{"formula": "diffusion of the O interstitial or interstitialcy along the (10-13) twin boundary in WC-type TaN", "xc": "RPBE", "remark": "not checked against measurements", "segregation energy relative to the same defect in bulk TaN (negative = favourable) [eV]": -3.09}